First-principles data

With HSE06 on r2SCAN geometries, we obtain for a Zn atom (bonded to 4 O; 2.92 Å from the defect) at an O vacancy (charge 0; the missing O was bonded to 1 In, 1 Ga and 2 Zn; nearest metals Zn at 1.7 Å, Ga at 1.8 Å, Zn at 2.3 Å, In at 2.4 Å and Zn at 2.9 Å) in amorphous InGaZnO$_4$ generated with a cooling rate of 3 K/ps (remark: such values missed their lab check; a learned potential made the glass) a ⁶⁷Zn quadrupole coupling C_Q (eQV_zz/h) of -21.6 MHz.